Simulation summary

HSE06 + one-dimensional multiphonon theory predicts that N on O's site next to Zn on Ga's site in InGaZnO4 (P2/m) (with its cations ordered, on the O site with 2 Ga + 2 Zn neighbours at a mean 1.99 Å, net spin 2 μB at charge 0 and 1 μB at charge -1, in a metastable form at charge -1) (remark: one charge is never the lowest (negative U); the pair isn't bound at some charges; other routes probably dominate; depends on where the coupling is taken; such values missed their lab check badly, and real capture can be far faster) has a direct multiphonon capture cross-section at 300 K (electron capture at charge 0) of 3.1e-20 cm², a direct multiphonon capture cross-section at 150 K (electron capture at charge 0) of 9.6e-21 cm², a direct multiphonon capture cross-section at 450 K (electron capture at charge 0) of 8.5e-20 cm², a direct multiphonon capture coefficient at 300 K (electron capture at charge 0) of 7.3e-13 cm³/s and an activation energy of the capture cross-section near 300 K (electron capture at charge 0) of 0.06 eV. r2SCAN + one-dimensional multiphonon theory with HSE06 coupling gives interstitial F next to interstitial O in diamond cubic Si (Fd-3m) (net spin 1 μB at charge 0 and 0 μB at charge -1, in a metastable form at charge 0) (remark: one charge is never the lowest (negative U); from an extrapolated curve; near or past the s-wave limit, so it only shows fast capture; such values missed their lab check badly, and real capture can be far faster) a direct multiphonon capture cross-section at 300 K (hole capture at charge -1) of 2.1e-13 cm².